r2SCAN+U and HSE06 gives MgMnVF$_{6}$ (space group P4$_{2}$nm) a maximum longitudinal piezoelectric modulus e of 0.08 C/m2, a longitudinal piezoelectric d constant maximised over direction of 0.8 pC/N, a maximum shear piezoelectric coefficient d of 1.1 pC/N, a hydrostatic piezoelectric strain coefficient (magnitude) of 0.1 pC/N, a max. longitudinal piezo voltage constant g of 18.1 mV m/N and a highest thickness coupling coefficient k_t² of 0.1 %.

r2SCAN+U and PBEsol+U gives SrFeIrO$_{6}$ (space group P312) a maximum longitudinal piezoelectric modulus e of 0.22 C/m2, a longitudinal piezoelectric d constant maximised over direction of 5.9 pC/N, a maximum shear piezoelectric coefficient d of 19.1 pC/N, a hydrostatic piezoelectric strain coefficient (magnitude) of 0.0 pC/N, a max. longitudinal piezo voltage constant g of 19.2 mV m/N and a highest thickness coupling coefficient k_t² of 0.1 %.

DFT (r2SCAN) gives K3BiO3 (space group I-43m) a maximum longitudinal piezoelectric modulus e of 0.01 C/m2, a longitudinal piezoelectric d constant maximised over direction of 0.4 pC/N, a maximum shear piezoelectric coefficient d of 0.8 pC/N, a hydrostatic piezoelectric strain coefficient (magnitude) of 0.0 pC/N, a max. longitudinal piezo voltage constant g of 7.5 mV m/N and a highest thickness coupling coefficient k_t² of 0.0 %.

DFT (r2SCAN) predicts that Sr$_{2}$B$_{5}$O$_{9}$(OH)·H$_{2}$O (space group P1) has a maximum longitudinal piezoelectric modulus e of 0.48 C/m2, a longitudinal piezoelectric d constant maximised over direction of 4.9 pC/N, a maximum shear piezoelectric coefficient d of 6.8 pC/N, a hydrostatic piezoelectric strain coefficient (magnitude) of 2.4 pC/N, a max. longitudinal piezo voltage constant g of 70.8 mV m/N and a highest thickness coupling coefficient k_t² of 2.5 %.

DFT (r2SCAN) predicts that silver metagermanate (space group P2$_{1}$2$_{1}$2$_{1}$) has a maximum longitudinal piezoelectric modulus e of 0.06 C/m2, a longitudinal piezoelectric d constant maximised over direction of 1.1 pC/N, a maximum shear piezoelectric coefficient d of 10.1 pC/N, a hydrostatic piezoelectric strain coefficient (magnitude) of 0.0 pC/N, a max. longitudinal piezo voltage constant g of 12.8 mV m/N and a highest thickness coupling coefficient k_t² of 0.0 %.

DFT (r2SCAN) predicts that magnesium aluminate (space group P3m1) has a maximum longitudinal piezoelectric modulus e of 0.14 C/m2, a longitudinal piezoelectric d constant maximised over direction of 0.5 pC/N, a maximum shear piezoelectric coefficient d of 0.8 pC/N, a hydrostatic piezoelectric strain coefficient (magnitude) of 0.1 pC/N, a max. longitudinal piezo voltage constant g of 6.3 mV m/N and a highest thickness coupling coefficient k_t² of 0.1 %.

DFT (r2SCAN) gives K2ReH9 (space group P-62m) a maximum longitudinal piezoelectric modulus e of 0.15 C/m2, a longitudinal piezoelectric d constant maximised over direction of 8.4 pC/N, a maximum shear piezoelectric coefficient d of 16.7 pC/N, a hydrostatic piezoelectric strain coefficient (magnitude) of 0.0 pC/N, a max. longitudinal piezo voltage constant g of 135 mV m/N and a highest thickness coupling coefficient k_t² of 1.1 %.

DFT (r2SCAN) gives BaB$_{5}$O$_{7}$F$_{3}$ (space group Cmc2$_{1}$) a maximum longitudinal piezoelectric modulus e of 0.32 C/m2, a maximum shear piezoelectric coefficient d of 8.8 pC/N, a max. longitudinal piezo voltage constant g of 159 mV m/N, a maximum e$_{31}$,f of a clamped film of 0.24 C/m2 and a maximum energy harvesting figure of merit of 1.2 GPa.